Simulation summary

Calculations on YAuOS (Cmme) (+1% biaxial strain in the (001) plane) with HSE06 yield a unit-cell edge length a of 5.631 Å, a unit-cell parameter b of 5.661 Å, a unit-cell parameter c of 8.946 Å, a ρ of 7.779 g cm⁻³, an average distance from each atom to its closest neighbor of 2.318 Å and a distance from yttrium to the closest atom in its first coordination shell of 2.258 Å.
Calculations on Cs2Sr2PAs (P4mm) with HSE06 yield a unit-cell edge length a of 5.431 Å, a unit-cell parameter c of 8.211 Å, a ρ of 3.750 g cm⁻³ and an average distance from each atom to its closest neighbor of 3.254 Å.